{"compound": "α-cristobalite SiO2(101) with 4.9 single silanols per nm²", "system": "etch step (*NH)(*O)2SiF + H2O(g) → (*NH)(*O)SiF(OH) + *OH (H2O breaking the Si-O back bond; NH in place of one of the site's O neighbours), 1.63 nm² cell", "method": "transition-state theory on r2SCAN+rVV10", "remark": "this method missed its lab check on barriers; a higher saddle may lie on the way", "log10 of the rate of crossing the barrier in s⁻¹ (from the gas at 1 Torr, per free site, 250 °C)": -8.5, "log10 of the rate of crossing the barrier in s⁻¹ (from the gas at 1 Torr, per free site, 600 °C)": -4.4, "log10 of the rate constant of crossing the barrier in s⁻¹ (from the adsorbed state, 25 °C)": -16.5, "log10 of the rate constant of crossing the barrier in s⁻¹ (from the adsorbed state, 250 °C)": -4.4, "log10 of the rate constant of crossing the barrier in s⁻¹ (from the adsorbed state, 600 °C)": 2.0}